[optB88-vdW//r2SCAN+rVV10] bare TiN(100), reaction PhSH → SH* + C6H5* (PhSH = benzenethiol), 1.16 nm² cell (remark: not checked against measurements): E(adsorbed products) − E(separated reactants) = -1.45 eV
[optB88-vdW//rev-vdW-DF2] the reaction SiCl3F* → SiCl2F* + Cl* on Si-terminated NiSi2(111) (remark: not checked against measurements): energy change of the surface reaction, each species adsorbed on its own = -0.93 eV
[r2SCAN+rVV10//rev-vdW-DF2] loss of one I atom from adsorbed AlFI2 to the Al/Rh-terminated RhAl(110) surface, leaving AlFI* and I* (remark: this method puts whole depositions too far uphill; a bond is so stretched that an adsorbate may be little more than its pieces; a pose with a barely broken bond is lower): energy change of the surface reaction, each species adsorbed on its own = -0.02 eV
[RPBE//rev-vdW-DF2] *MoO(NH)Cl4 → *MoO(HCl)NCl3 on β-Mo2N(001) (Mo/N termination) (remark: this method puts whole depositions too far uphill): energy change of the surface reaction, each species adsorbed on its own = 0.05 eV